Task: estimate the HSE06 + spin-orbit coupling result for hole transport in In2ZnSe2S2 [No. 1].
Answer: thermopower at 600 K for a doping level of 1e+18 cm⁻³ 597 μV/K, thermopower at 600 K for a doping level of 1e+19 cm⁻³ 401 μV/K, thermopower at 600 K for a doping level of 1e+20 cm⁻³ 223 μV/K and thermopower at 600 K for a doping level of 1e+21 cm⁻³ 103 μV/K

Q: What does r²SCAN + spin-orbit coupling give for hole transport in wurtsalt ZrZnN2?
A: The thermopower at 600 K for a doping level of 1e+18 cm⁻³ is 619 μV/K, the thermopower at 600 K for a doping level of 1e+19 cm⁻³ is 422 μV/K, the thermopower at 600 K for a doping level of 1e+20 cm⁻³ is 233 μV/K and the thermopower at 600 K for a doping level of 1e+21 cm⁻³ is 108 μV/K.

Task: estimate the HSE06 + spin-orbit coupling result for hole transport in Mo3KS3 [No. 176].
Answer: thermopower at 600 K for a doping level of 1e+18 cm⁻³ -2 μV/K, thermopower at 600 K for a doping level of 1e+19 cm⁻³ 0 μV/K and thermopower at 600 K for a doping level of 1e+20 cm⁻³ 8 μV/K

Task: estimate the HSE06 + spin-orbit coupling result for hole transport in half-Heusler CoTiSb [No. 216].
Answer: thermopower at 600 K for a doping level of 1e+18 cm⁻³ 739 μV/K, thermopower at 600 K for a doping level of 1e+19 cm⁻³ 541 μV/K, thermopower at 600 K for a doping level of 1e+20 cm⁻³ 345 μV/K and thermopower at 600 K for a doping level of 1e+21 cm⁻³ 168 μV/K

Task: estimate the r²SCAN + spin-orbit coupling result for holes in KNa2BN2 [I4/mmm].
Answer: thermopower at 600 K for a doping level of 1e+18 cm⁻³ 826 μV/K, thermopower at 600 K for a doping level of 1e+19 cm⁻³ 628 μV/K, thermopower at 600 K for a doping level of 1e+20 cm⁻³ 429 μV/K and thermopower at 600 K for a doping level of 1e+21 cm⁻³ 232 μV/K

Task: estimate the HSE06 + spin-orbit coupling result for electrons in SrSc2O4 [Pnma].
Answer: thermopower at 600 K for a doping level of 1e+18 cm⁻³ -570 μV/K, thermopower at 600 K for a doping level of 1e+19 cm⁻³ -373 μV/K, thermopower at 600 K for a doping level of 1e+20 cm⁻³ -186 μV/K and thermopower at 600 K for a doping level of 1e+21 cm⁻³ -54 μV/K

Q: What does HSE06 + spin-orbit coupling give for holes in CaSeO4 [I41/a] (remark: The holes are so heavy that they may hop rather than move in bands, which the calculation assumes)?
A: The thermopower at 600 K for a doping level of 1e+18 cm⁻³ is 861 μV/K, the thermopower at 600 K for a doping level of 1e+19 cm⁻³ is 663 μV/K, the thermopower at 600 K for a doping level of 1e+20 cm⁻³ is 464 μV/K and the thermopower at 600 K for a doping level of 1e+21 cm⁻³ is 265 μV/K.

Task: estimate the r²SCAN + spin-orbit coupling result for electrons as charge carriers in AlCa6N5 [No. 193] (remark: The undoped crystal's own electrons and holes change the coefficient by 10 μV/K or more up to 10¹⁸ per cm³ at 900 K, and the second set's often at heavier doping and lower temperature too. Those values hang on the gap, and on giving electrons and holes the same relaxation time. r2SCAN usually makes a gap too narrow. HSE06 gives these bands a gap of 1.50 eV).
Answer: thermopower at 600 K for a doping level of 1e+18 cm⁻³ -465 μV/K, thermopower at 600 K for a doping level of 1e+19 cm⁻³ -271 μV/K and thermopower at 600 K for a doping level of 1e+20 cm⁻³ -110 μV/K

Q: What does HSE06 + spin-orbit coupling give for hole transport in Ag2SrBaAs2 [No. 164]?
A: The thermopower at 600 K for a doping level of 1e+18 cm⁻³ is 402 μV/K, the thermopower at 600 K for a doping level of 1e+19 cm⁻³ is 231 μV/K and the thermopower at 600 K for a doping level of 1e+20 cm⁻³ is 105 μV/K.

Q: What does r²SCAN + spin-orbit coupling give for hole transport in HfBa2Te2S2 [No. 139] (remark: The undoped crystal's own electrons and holes change the coefficient by 10 μV/K or more up to 10¹⁸ per cm³ at 300 K, up to 10¹⁹ at 600 K and up to 10²⁰ at 900 K, and the second set's often at heavier doping and lower temperature too. Those values, of which some even have their sign reversed, hang on the gap, and on giving electrons and holes the same relaxation time. r2SCAN usually makes a gap too narrow. HSE06 gives these bands a gap of 0.56 eV)?
A: The thermopower at 600 K for a doping level of 1e+18 cm⁻³ is -27 μV/K, the thermopower at 600 K for a doping level of 1e+19 cm⁻³ is 230 μV/K, the thermopower at 600 K for a doping level of 1e+20 cm⁻³ is 151 μV/K and the thermopower at 600 K for a doping level of 1e+21 cm⁻³ is 64 μV/K.

Q: What does HSE06 + spin-orbit coupling give for hole transport in InSrAsO [No. 186]?
A: The thermopower at 600 K for a doping level of 1e+18 cm⁻³ is 517 μV/K, the thermopower at 600 K for a doping level of 1e+19 cm⁻³ is 323 μV/K, the thermopower at 600 K for a doping level of 1e+20 cm⁻³ is 158 μV/K and the thermopower at 600 K for a doping level of 1e+21 cm⁻³ is 71 μV/K.

Task: estimate the r²SCAN + spin-orbit coupling result for hole transport in GaCa3N3 [No. 176] (remark: The undoped crystal's own electrons and holes change the coefficient by 10 μV/K or more up to 10¹⁸ per cm³ at 900 K, and the second set's often at heavier doping and lower temperature too. Those values hang on the gap, and on giving electrons and holes the same relaxation time. r2SCAN usually makes a gap too narrow. HSE06 gives these bands a gap of 1.86 eV).
Answer: thermopower at 600 K for a doping level of 1e+18 cm⁻³ 740 μV/K, thermopower at 600 K for a doping level of 1e+19 cm⁻³ 542 μV/K, thermopower at 600 K for a doping level of 1e+20 cm⁻³ 343 μV/K and thermopower at 600 K for a doping level of 1e+21 cm⁻³ 151 μV/K

Task: estimate the r²SCAN + spin-orbit coupling result for electrons as charge carriers in Bi2O2Se [No. 139] (remark: The undoped crystal's own electrons and holes change the coefficient by 10 μV/K or more up to 10¹⁸ per cm³ at 600 K and up to 10¹⁹ at 900 K, and the second set's often at heavier doping and lower temperature too. Those values hang on the gap, and on giving electrons and holes the same relaxation time. r2SCAN usually makes a gap too narrow. HSE06 gives these bands a gap of 0.82 eV).
Answer: thermopower at 600 K for a doping level of 1e+18 cm⁻³ -380 μV/K, thermopower at 600 K for a doping level of 1e+19 cm⁻³ -214 μV/K and thermopower at 600 K for a doping level of 1e+20 cm⁻³ -103 μV/K

Q: What does r²SCAN + spin-orbit coupling give for hole transport in alpha-Zn3P2O8?
A: The thermopower at 600 K for a doping level of 1e+18 cm⁻³ is 771 μV/K, the thermopower at 600 K for a doping level of 1e+19 cm⁻³ is 573 μV/K, the thermopower at 600 K for a doping level of 1e+20 cm⁻³ is 376 μV/K and the thermopower at 600 K for a doping level of 1e+21 cm⁻³ is 189 μV/K.

Task: estimate the HSE06 + spin-orbit coupling result for electrons as charge carriers in PdLi2O2 [No. 71].
Answer: thermopower at 600 K for a doping level of 1e+18 cm⁻³ -678 μV/K, thermopower at 600 K for a doping level of 1e+19 cm⁻³ -480 μV/K, thermopower at 600 K for a doping level of 1e+20 cm⁻³ -286 μV/K and thermopower at 600 K for a doping level of 1e+21 cm⁻³ -119 μV/K

Task: estimate the r²SCAN + spin-orbit coupling result for hole transport in ZnCa3ON2 [No. 123] (remark: The undoped crystal's own electrons and holes change the coefficient by 10 μV/K or more up to 10¹⁹ per cm³ at 900 K, and the second set's often at heavier doping and lower temperature too. Those values hang on the gap, and on giving electrons and holes the same relaxation time. r2SCAN usually makes a gap too narrow. HSE06 gives these bands a gap of 1.47 eV).
Answer: thermopower at 600 K for a doping level of 1e+18 cm⁻³ 647 μV/K, thermopower at 600 K for a doping level of 1e+19 cm⁻³ 456 μV/K, thermopower at 600 K for a doping level of 1e+20 cm⁻³ 262 μV/K and thermopower at 600 K for a doping level of 1e+21 cm⁻³ 88 μV/K

Task: estimate the HSE06 + spin-orbit coupling result for electrons as charge carriers in TaSr2N3 [No. 36].
Answer: thermopower at 600 K for a doping level of 1e+18 cm⁻³ -501 μV/K, thermopower at 600 K for a doping level of 1e+19 cm⁻³ -306 μV/K, thermopower at 600 K for a doping level of 1e+20 cm⁻³ -131 μV/K and thermopower at 600 K for a doping level of 1e+21 cm⁻³ -71 μV/K

Q: What does HSE06 + spin-orbit coupling give for electrons in monoclinic LiVO3 [C2/c] (remark: The electrons are so heavy that they may hop rather than move in bands, which the calculation assumes)?
A: The thermopower at 600 K for a doping level of 1e+18 cm⁻³ is -802 μV/K, the thermopower at 600 K for a doping level of 1e+19 cm⁻³ is -604 μV/K, the thermopower at 600 K for a doping level of 1e+20 cm⁻³ is -406 μV/K and the thermopower at 600 K for a doping level of 1e+21 cm⁻³ is -211 μV/K.

Q: What does HSE06 + spin-orbit coupling give for electrons as charge carriers in K2Se2O7 [No. 15]?
A: The thermopower at 600 K for a doping level of 1e+18 cm⁻³ is -539 μV/K, the thermopower at 600 K for a doping level of 1e+19 cm⁻³ is -343 μV/K, the thermopower at 600 K for a doping level of 1e+20 cm⁻³ is -161 μV/K and the thermopower at 600 K for a doping level of 1e+21 cm⁻³ is -39 μV/K.

Task: estimate the r²SCAN + spin-orbit coupling result for hole transport in SnBe2GeAs4 [No. 82] (remark: The undoped crystal's own electrons and holes change the coefficient by 10 μV/K or more up to 10¹⁸ per cm³ at 900 K, and the second set's often at heavier doping and lower temperature too. Those values hang on the gap, and on giving electrons and holes the same relaxation time. r2SCAN usually makes a gap too narrow. HSE06 gives these bands a gap of 1.19 eV).
Answer: thermopower at 600 K for a doping level of 1e+18 cm⁻³ 529 μV/K, thermopower at 600 K for a doping level of 1e+19 cm⁻³ 337 μV/K, thermopower at 600 K for a doping level of 1e+20 cm⁻³ 171 μV/K and thermopower at 600 K for a doping level of 1e+21 cm⁻³ 67 μV/K

Task: estimate the r²SCAN + spin-orbit coupling result for electrons in C16H11Cl4CsO6 [P-1].
Answer: thermopower at 600 K for a doping level of 1e+18 cm⁻³ -721 μV/K, thermopower at 600 K for a doping level of 1e+19 cm⁻³ -523 μV/K, thermopower at 600 K for a doping level of 1e+20 cm⁻³ -325 μV/K and thermopower at 600 K for a doping level of 1e+21 cm⁻³ -130 μV/K

Q: What does HSE06 + spin-orbit coupling give for electrons as charge carriers in HfSr2S4 [No. 55]?
A: The thermopower at 600 K for a doping level of 1e+18 cm⁻³ is -586 μV/K, the thermopower at 600 K for a doping level of 1e+19 cm⁻³ is -389 μV/K, the thermopower at 600 K for a doping level of 1e+20 cm⁻³ is -207 μV/K and the thermopower at 600 K for a doping level of 1e+21 cm⁻³ is -71 μV/K.

Task: estimate the r²SCAN + spin-orbit coupling result for holes in Ca3GaAs3 [Pnma] (remark: The undoped crystal's own electrons and holes change the coefficient by 10 μV/K or more up to 10¹⁹ per cm³ at 900 K, and the second set's often at heavier doping and lower temperature too. Those values hang on the gap, and on giving electrons and holes the same relaxation time. r2SCAN usually makes a gap too narrow. HSE06 gives these bands a gap of 0.95 eV).
Answer: thermopower at 600 K for a doping level of 1e+18 cm⁻³ 500 μV/K, thermopower at 600 K for a doping level of 1e+19 cm⁻³ 314 μV/K, thermopower at 600 K for a doping level of 1e+20 cm⁻³ 155 μV/K and thermopower at 600 K for a doping level of 1e+21 cm⁻³ 46 μV/K

Task: estimate the r²SCAN + spin-orbit coupling result for electrons as charge carriers in ZnMgS2 [No. 160].
Answer: thermopower at 600 K for a doping level of 1e+18 cm⁻³ -395 μV/K, thermopower at 600 K for a doping level of 1e+19 cm⁻³ -206 μV/K and thermopower at 600 K for a doping level of 1e+20 cm⁻³ -68 μV/K